compound; symmetry; functional; result
BiPtF7 (bismuth platinum fluoride); #14; r2SCAN + SOC; "SOC-induced valence-band spin splitting 0.00 meV; valence-band spin-splitting coefficient α 0.00 eV Å; CB spin splitting 0.00 meV; conduction-band spin-splitting constant α 0.00 eV Å"
CaNH; #62; r2SCAN + SOC; "SOC-induced valence-band spin splitting 0.00 meV; valence-band spin-splitting coefficient α 0.00 eV Å; CB spin splitting 0.00 meV; conduction-band spin-splitting constant α 0.00 eV Å"
LiScNiGe; F-43m; r2SCAN + SOC; "SOC-induced valence-band spin splitting 5 meV; CB spin splitting 0.00 meV"
Pb2SeO4F2; #15; r2SCAN + SOC; "SOC-induced valence-band spin splitting 0.00 meV; valence-band spin-splitting coefficient α 0.00 eV Å; CB spin splitting 0.00 meV; conduction-band spin-splitting constant α 0.00 eV Å"
Fr3O4At; #44; r2SCAN + SOC; "SOC-induced valence-band spin splitting 11 meV; valence-band spin-splitting coefficient α 0.29 eV Å; CB spin splitting 88 meV"
Lu2Si2O7; C2/m; r2SCAN + SOC; "SOC-induced valence-band spin splitting 0.00 meV; valence-band spin-splitting coefficient α 0.00 eV Å; CB spin splitting 0.00 meV; conduction-band spin-splitting constant α 0.00 eV Å"
ThIrSb (thorium iridium antimonide); #216; r2SCAN + SOC; "SOC-induced valence-band spin splitting 18 meV; CB spin splitting 0.00 meV"
K3AuGe4 (potassium gold germanide); #59; r2SCAN + SOC; "SOC-induced valence-band spin splitting 0.00 meV; valence-band spin-splitting coefficient α 0.00 eV Å; CB spin splitting 0.00 meV; conduction-band spin-splitting constant α 0.00 eV Å"
KBaI3 (potassium barium iodide); #63; r2SCAN + SOC; "SOC-induced valence-band spin splitting 0.00 meV; valence-band spin-splitting coefficient α 0.00 eV Å; CB spin splitting 0.00 meV; conduction-band spin-splitting constant α 0.00 eV Å"
C11H11N3O; #2; r2SCAN + SOC; "SOC-induced valence-band spin splitting 0.00 meV; valence-band spin-splitting coefficient α 0.00 eV Å; CB spin splitting 0.00 meV; conduction-band spin-splitting constant α 0.00 eV Å"
K2SrCuCl5 (potassium strontium copper chloride); #36; r2SCAN + SOC; "SOC-induced valence-band spin splitting 0.00 meV; valence-band spin-splitting coefficient α 0.09 eV Å; CB spin splitting 0.00 meV"
Ga2ZnTe2S2; #5; r2SCAN + SOC; "SOC-induced valence-band spin splitting 12 meV; valence-band spin-splitting coefficient α 0.20 eV Å; CB spin splitting 0.00 meV; conduction-band spin-splitting constant α 0.22 eV Å"
Li2SeI6; #148; r2SCAN + SOC; "SOC-induced valence-band spin splitting 0.00 meV; valence-band spin-splitting coefficient α 0.00 eV Å; CB spin splitting 0.00 meV; conduction-band spin-splitting constant α 0.00 eV Å"
NaCuThS3 (sodium copper thorium sulfide); #63; r2SCAN + SOC; "SOC-induced valence-band spin splitting 0.00 meV; valence-band spin-splitting coefficient α 0.00 eV Å; CB spin splitting 0.00 meV; conduction-band spin-splitting constant α 0.00 eV Å"
SrLaAsS; R3m; r2SCAN + SOC; "SOC-induced valence-band spin splitting 0.00 meV; CB spin splitting 0.00 meV; conduction-band spin-splitting constant α 0.14 eV Å"
Hf2ON2; #12; r2SCAN + SOC; "SOC-induced valence-band spin splitting 0.00 meV; valence-band spin-splitting coefficient α 0.00 eV Å; CB spin splitting 0.00 meV; conduction-band spin-splitting constant α 0.00 eV Å"
Ba3Rh2MoO9 (barium rhodium molybdenum oxide); #194; r2SCAN + SOC; "SOC-induced valence-band spin splitting 0.00 meV; valence-band spin-splitting coefficient α 0.00 eV Å; CB spin splitting 0.00 meV; conduction-band spin-splitting constant α 0.00 eV Å"
C11H12N4O; #2; r2SCAN + SOC; "SOC-induced valence-band spin splitting 0.00 meV; valence-band spin-splitting coefficient α 0.00 eV Å; CB spin splitting 0.00 meV; conduction-band spin-splitting constant α 0.00 eV Å"
TlGaTe2 (thallium gallium telluride); #140; r2SCAN + SOC; "SOC-induced valence-band spin splitting 0.00 meV; valence-band spin-splitting coefficient α 0.00 eV Å; CB spin splitting 0.00 meV; conduction-band spin-splitting constant α 0.00 eV Å"
Ag6Br5F; #156; r2SCAN + SOC; "SOC-induced valence-band spin splitting 0.00 meV; CB spin splitting 0.00 meV"
C9H9NO2; #2; r2SCAN + SOC; "SOC-induced valence-band spin splitting 0.00 meV; valence-band spin-splitting coefficient α 0.00 eV Å; CB spin splitting 0.00 meV; conduction-band spin-splitting constant α 0.00 eV Å"
CsTeF5; Pnma; r2SCAN + SOC; "SOC-induced valence-band spin splitting 0.00 meV; valence-band spin-splitting coefficient α 0.00 eV Å; CB spin splitting 0.00 meV; conduction-band spin-splitting constant α 0.00 eV Å"
Rb3SbH2; #2; r2SCAN + SOC; "SOC-induced valence-band spin splitting 0.00 meV; valence-band spin-splitting coefficient α 0.00 eV Å; CB spin splitting 0.00 meV; conduction-band spin-splitting constant α 0.00 eV Å"
CaBiCuSe3 (calcium bismuth copper selenide); #11; r2SCAN + SOC; "SOC-induced valence-band spin splitting 0.00 meV; valence-band spin-splitting coefficient α 0.00 eV Å; CB spin splitting 0.00 meV; conduction-band spin-splitting constant α 0.00 eV Å"